ScNbFe4 (P-6m2), at 5 GPa | PBE | volume per atom: 13.2 Å³/atom
NbW2Mo (P2/m) | r2SCAN | distance from molybdenum to the closest atom in its first coordination shell: 2.757 Å | maximum first-shell Mo–neighbour separation r_max: 2.766 Å
MgFeO3 (R-3), uniaxial [0001] strain of -2% | PBEsol | a: 4.925 Å | unit-cell parameter c: 13.30 Å | ρ_calc: 4.570 g cm⁻³ | mean nearest-neighbour distance: 1.894 Å | distance from iron to the closest atom in its first coordination shell: 1.867 Å | maximum first-shell Fe–neighbour separation r_max: 1.876 Å
HfFeSe (F-43m), ε = +2.4% along [111], all other strain components zero | PBEsol | D(E_F): 0.128 states/eV per atom | E(ε) − E(0): 6.589 meV/atom | uniaxial stress σ (positive in tension): 5.579 GPa
ZrHfO4 (P-4m2) | revPBE | volume per atom: 11.6 Å³/atom
MoPtSe4 (P2/m) | rVV10 | volume per atom: 22.4 Å³/atom
La2RuAlO6 (P4/mmm) | CHGNet 0.3.0 (machine-learned potential) | volume per atom: 11.9 Å³/atom
In6GaAlN8 (P3m1), -1.5% uniaxial strain along [0001] | GFN1-xTB (tight binding) | volume per atom: 15.9 Å³/atom